When the point defect Cd_Zn in ZnAl3 (C2/m) (site fraction 1/9) is calculated with MACE-MPA-0 (machine-learned potential), the energy of substitution is 0.4 eV.
When the point defect Pb_Si (site 2 of 4) in RuSi4P4 (P1) (site fraction 1/16) is calculated with r²SCAN+rVV10, the energy of substitution is 1.8 eV.